Simulation summary

formula  space group  theory  volume-specific absorption cross-section σ_abs/V of a small sphere in H₂O (400–700 nm) [μm²/μm³]  volume-specific absorption cross-section σ_abs/V of a small sphere in H₂O (700–1350 nm) [μm²/μm³]
Ba2Mg12Zn5  R-3m  DFT-r2SCAN  13  3.1
Sc3Zr3RuBi2  P-62m  DFT-r2SCAN  14  5.6
La2Mg4NiRu  Amm2  DFT-r2SCAN  16  5.0
Mg4In3  P6_3/m  DFT-r2SCAN  4.2  1.0
CuGaSn  R-3m  DFT-r2SCAN  6.9  3.3
Mg4Pt5Al  P4/mmm  DFT-r2SCAN  19  4.9
ScCu3Si2  Immm  DFT-r2SCAN  12  5.5
C14 Laves phase KNa2  -  DFT-r2SCAN  147  3.5
CuAu3Zn  C2/c  DFT-r2SCAN  29  1.0
La2PdPt3Ga2  P3m1  DFT-r2SCAN  20  6.5
BaAuAs2  Cmcm  r²SCAN+rVV10  19  8.2
Ca2Ag3Zn  Fmmm  DFT-r2SCAN  25  7.6